Simulation summary

DFT (r2SCAN) predicts that SiGe (F-43m) with C replacing 1.56% of the Ge atoms (3.7×10²⁰ cm⁻³) (ordered alloy, neutral dopants in a periodic supercell, undoped r2SCAN lattice parameters, without SOC) (remark: not checked against measurements) has an energy of the conduction valley at L relative to the band edge (undoped host) of 0.421 eV and a change on doping in the energy of the conduction valley at L relative to the band edge of -0.066 eV.

LAK on r2SCAN geometries predicts that GaAs (F-43m) with Se replacing 1.56% of the As atoms (3.4×10²⁰ cm⁻³) (neutral dopants in a periodic supercell, undoped r2SCAN lattice parameters, without SOC) (remark: not checked against measurements) has an energy of the conduction valley at L relative to the band edge (undoped host) of 0.271 eV and a change on doping in the energy of the conduction valley at L relative to the band edge of 0.039 eV.

LAK on r2SCAN geometries predicts that SiGe (space group F-43m) doped with Tl to 1.5×10²¹ cm⁻³ (6.25% substitution of Si) (ordered alloy, neutral dopants in a periodic supercell, undoped r2SCAN lattice parameters, without SOC) (remark: not checked against measurements) has an energy of the conduction valley at L relative to the band edge (undoped host) of 0.450 eV and a change on doping in the energy of the conduction valley at L relative to the band edge of 0.025 eV.

LAK on r2SCAN geometries gives SiGe (F-43m) with Al replacing 3.7% of the Si atoms (8.7×10²⁰ cm⁻³) (ordered alloy, neutral dopants in a periodic supercell, undoped r2SCAN lattice parameters, without SOC) (remark: not checked against measurements) an energy of the conduction valley at L relative to the band edge (undoped host) of 0.451 eV and a change on doping in the energy of the conduction valley at L relative to the band edge of 0.010 eV.

DFT (r2SCAN) gives SiGe (F-43m) with C replacing 1.56% of the Si atoms (3.7×10²⁰ cm⁻³) (ordered alloy, neutral dopants in a periodic supercell, undoped r2SCAN lattice parameters, without SOC) (remark: not checked against measurements) an energy of the conduction valley at L relative to the band edge (undoped host) of 0.421 eV and a change on doping in the energy of the conduction valley at L relative to the band edge of -0.077 eV.

TASK on r2SCAN geometries predicts that SiGe (F-43m) with P replacing 3.7% of the Ge atoms (8.7×10²⁰ cm⁻³) (ordered alloy, neutral dopants in a periodic supercell, undoped r2SCAN lattice parameters, without SOC) (remark: not checked against measurements) has an energy of the conduction valley at L relative to the band edge (undoped host) of 0.541 eV and a change on doping in the energy of the conduction valley at L relative to the band edge of -0.029 eV.

TASK on r2SCAN geometries predicts that GaAs (space group F-43m) doped with Ge to 1.4×10²¹ cm⁻³ (6.25% substitution of Ga) (neutral dopants in a periodic supercell, undoped r2SCAN lattice parameters, without SOC) (remark: not checked against measurements) has an energy of the conduction valley at L relative to the band edge (undoped host) of 0.340 eV.

HSE06 on r2SCAN geometries gives GaAs (F-43m) with Si replacing 3.7% of the As atoms (8.1×10²⁰ cm⁻³) (neutral dopants in a periodic supercell, undoped r2SCAN lattice parameters, without SOC) (remark: not checked against measurements) an energy of the conduction valley at L relative to the band edge (undoped host) of 0.405 eV and a change on doping in the energy of the conduction valley at L relative to the band edge of -0.028 eV.